DFT results

Task: estimate the r2SCAN+D3(BJ) result for an isolated sheet of ordered In0.5Ga0.5Se (Imm2) (1 layer).
Answer: conduction band minimum below the vacuum level 3.96 eV

Q: What does DFT-PBEsol give for the (11-20) surface of KScSe2 (R3m) (9.8 Å film)?
A: The conduction band minimum below the vacuum level is 2.95 eV.

Task: estimate the DFT-HSE06 result for an isolated sheet of HfZrTi2Se8.
Answer: conduction band minimum below the vacuum level 5.17 eV

Task: estimate the DFT-PBEsol result for the (001) facet of Ca3Ag2F8 (P2/m) (9.6 Å film).
Answer: conduction band minimum below the vacuum level 3.62 eV